Within rev-vdW-DF2, the band of the bend of CH bonded to two C and Co (the 5th highest in wavenumber of 6 such; 2 modes per cell) at the reacting site after the step CoCp(CO)2 → Co(C5H5)(CO)* + CO* on pristine Mo(110) slab (1.1 nm² supercell) (remark: not checked against measurements; the product may have lower forms) is found to have an infrared intensity per cell for polarization perpendicular to the surface of 0.9 km/mol.
H_i close to the Si(001)–Si₄O₅N₂ boundary (1.3 Å into the Si from interface 1, bonded to 1 N at charge +1, bonded to 1 Si at charge -1, Fermi level at the VBM of Si, against H2 molecules) was studied in HISS (remark: one site in one model; not checked against measurements), where its formation energy (q = -1) equals 2.11 eV.
A fluorine substitutional on oxygen (FO) in ordered inverse spinel dizinc stannate (P4₁22, tetragonal) (8d site, nearest neighbors 3 Zn + 1 Sn, mean bond length 2.04 Å) was studied in HSE06 hybrid DFT (remark: this method missed its lab check), where its max. stable charge state q equals 1 e and its lowest thermodynamically stable charge state equals 0.00 e.
gaseous Ge(Me-amd)2 (name: bis(N,N'-dimethylacetamidinato)germanium) was studied in PBE0-D3(BJ)//ωB97X-D3(BJ) (remark: not checked against measurements; the ion is at best metastable), where its adiabatic EA (anion rearranges during geometry optimization) equals -0.76 eV and its anion VDE (rearranged anion structure) equals 0.51 eV.
A surface Ru atom (bonded to 4 H and 9 Ru, and to Si of the adsorbate; 0.3 Å above the adsorbate-free surface's top heavy atom; one of 2 alike) beside intact adsorbed SiH2(NEt2)2 on Ru(0001), with a full layer of H in fcc hollows (coverage 0.63 per nm²) was studied in r2SCAN+rVV10 (remark: at best metastable, as a reacted form is lower), where its shortest Ru-H bond distance equals 1.67 Å, its longest Ru-H bond distance equals 1.94 Å, its Ru-Ru bond length (min) equals 2.71 Å, its max. Ru-Ru bond distance equals 2.87 Å and its distance from surface Ru to the bonded Si atom of the adsorbate equals 2.39 Å.
Within r2SCAN+rVV10, initially bare Ir(111), after adsorbing 3.9 O per nm² (0.76 nm² cell) (remark: from a provisional projection) is found to have an average ICOHP between an added O atom in an fcc hollow and its 3 bonded Ir neighbors of -3.25 eV and an average O-Ir bond order (ICOBI) for added O at an fcc hollow site bonded to 3 Ir of 0.45.
A Ga atom (with a share of the trapped electrons; neighbours O at 1.85, 1.96 and 1.98 Å; nearest metal In at 2.73 Å; 2.54 Å from the defect) at interstitial H (charge -1; as a hydroxyl; nearest metals Ga at 2.4 Å, Ga at 2.5 Å, Ga at 2.5 Å, In at 2.9 Å and Ga at 3.2 Å) in non-crystalline In-Ga oxide of metal composition In:Ga = 1:2 was studied in LAK ΔSCF on r2SCAN geometries (remark: not checked against measurements; a learned potential made the glass; metals trap two of the electrons, and in HSE06 such forms are almost never as stable as charge +1; without the cell's charged background, about 0.2 eV higher per unit of positive charge), where its ΔBE(Ga 2p) relative to the Ga mean in the defect-free film equals -0.85 eV.
a Ge dangling bond (backed by two Ge and one O) near the interface of SiO2 on Ge(001) (0.6 Å into the Ge from interface 1) was studied in HSE06 hybrid DFT (remark: one site in one model; a metastable level; this method failed its lab check on Si and SiC), where its thermodynamic charge-state transition energy (0/-1) measured from the valence band top of amorphous SiO₂ equals 3.42 eV and its Ec − E(0/-1), amorphous SiO₂ equals 4.06 eV.